First-principles data

We ran binary-encounter-Bethe (BEB) theory on Hartree-Fock orbitals with an ωB97M-V threshold on gaseous InCl3(NCMe) (name: (acetonitrile)trichloroindium) (remark: not checked against measurements) and found that its peak total electron-impact ionization cross section is 18.9 Å² and its electron energy at the peak of the ionization cross section is 74 eV.
When gaseous MoCl(NMe2) (name: chloro(dimethylamido)molybdenum) is calculated with binary-encounter-Bethe (BEB) theory on Hartree-Fock orbitals with an ωB97M-V threshold (remark: not checked against measurements; Hartree-Fock's electronic state may differ from DFT's), the peak total electron-impact ionization cross section is 15.8 Å² and the electron energy at the peak of the ionization cross section is 73 eV.
When gaseous Y(NH2) (name: amidoyttrium) is calculated with binary-encounter-Bethe (BEB) theory on Hartree-Fock orbitals with an ωB97M-V threshold (remark: not checked against measurements; Hartree-Fock's electronic state may differ from DFT's), the peak total electron-impact ionization cross section is 9.09 Å² and the electron energy at the peak of the ionization cross section is 48 eV.
We ran binary-encounter-Bethe (BEB) theory on Hartree-Fock orbitals with an ωB97M-V threshold on gaseous ZnEt(NiPr2) (name: (diisopropylamido)(ethyl)zinc) (remark: not checked against measurements) and found that its peak total electron-impact ionization cross section is 26.4 Å² and its electron energy at the peak of the ionization cross section is 77 eV.
When gaseous GeI3 (name: triiodogermyl radical) is calculated with binary-encounter-Bethe (BEB) theory on Hartree-Fock orbitals with an ωB97M-V threshold (remark: not checked against measurements), the peak total electron-impact ionization cross section is 18.7 Å² and the electron energy at the peak of the ionization cross section is 54 eV.
When gaseous PH2(NHtBu) (name: (tert-butylamino)phosphine) is calculated with binary-encounter-Bethe (BEB) theory on Hartree-Fock orbitals with an ωB97M-V threshold (remark: not checked against measurements), the peak total electron-impact ionization cross section is 16.9 Å² and the electron energy at the peak of the ionization cross section is 72 eV.
We ran binary-encounter-Bethe (BEB) theory on Hartree-Fock orbitals with an ωB97M-V threshold on gaseous GaMe2(iBu) (name: isobutyldimethylgallium) (remark: not checked against measurements) and found that its peak total electron-impact ionization cross section is 19.8 Å² and its electron energy at the peak of the ionization cross section is 74 eV.
When gaseous AlFCl (name: chlorofluoroaluminium) is calculated with binary-encounter-Bethe (BEB) theory on Hartree-Fock orbitals with an ωB97M-V threshold (remark: not checked against measurements), the peak total electron-impact ionization cross section is 6.66 Å² and the electron energy at the peak of the ionization cross section is 73 eV.
When gaseous Pb(OH)4 (name: tetrahydroxolead) is calculated with binary-encounter-Bethe (BEB) theory on Hartree-Fock orbitals with an ωB97M-V threshold (remark: not checked against measurements; too low, as an outer core shell is left out), the peak total electron-impact ionization cross section is 9.85 Å² and the electron energy at the peak of the ionization cross section is 92 eV.
We ran binary-encounter-Bethe (BEB) theory on Hartree-Fock orbitals with an ωB97M-V threshold on gaseous PtMe3(OH) (name: hydroxotrimethylplatinum) (remark: not checked against measurements; Hartree-Fock's electronic state may differ from DFT's) and found that its peak total electron-impact ionization cross section is 16.4 Å² and its electron energy at the peak of the ionization cross section is 80 eV.
When gaseous Mn(MeCp)(CO)3 (name: tricarbonyl(methylcyclopentadienyl)manganese) is calculated with binary-encounter-Bethe (BEB) theory on Hartree-Fock orbitals with an ωB97M-V threshold (remark: not checked against measurements; its ionization threshold is unsure; Hartree-Fock's electronic state may differ from DFT's), the peak total electron-impact ionization cross section is 23.7 Å² and the electron energy at the peak of the ionization cross section is 87 eV.
We ran binary-encounter-Bethe (BEB) theory on Hartree-Fock orbitals with an ωB97M-V threshold on gaseous Si(NMe2)3(OEt) (name: tris(dimethylamino)(ethoxy)silane) (remark: not checked against measurements) and found that its peak total electron-impact ionization cross section is 32.2 Å² and its electron energy at the peak of the ionization cross section is 78 eV.
We ran binary-encounter-Bethe (BEB) theory on Hartree-Fock orbitals with an ωB97M-V threshold on gaseous Ni(CO)3(NH3) (name: amminetricarbonylnickel) (remark: not checked against measurements; its ionization threshold is unsure; Hartree-Fock's electronic state may differ from DFT's) and found that its peak total electron-impact ionization cross section is 14.3 Å² and its electron energy at the peak of the ionization cross section is 104 eV.
We ran binary-encounter-Bethe (BEB) theory on Hartree-Fock orbitals with an ωB97M-V threshold on gaseous InFI2 (name: fluorodiiodoindium) (remark: not checked against measurements) and found that its peak total electron-impact ionization cross section is 13.8 Å² and its electron energy at the peak of the ionization cross section is 66 eV.
We ran binary-encounter-Bethe (BEB) theory on Hartree-Fock orbitals with an ωB97M-V threshold on gaseous Si(CF3)3 (name: tris(trifluoromethyl)silicon) (remark: not checked against measurements) and found that its peak total electron-impact ionization cross section is 14.2 Å² and its electron energy at the peak of the ionization cross section is 120 eV.
We ran binary-encounter-Bethe (BEB) theory on Hartree-Fock orbitals with an ωB97M-V threshold on gaseous ZnEt2(py) (name: diethyl(pyridine)zinc) (remark: not checked against measurements) and found that its peak total electron-impact ionization cross section is 26.2 Å² and its electron energy at the peak of the ionization cross section is 76 eV.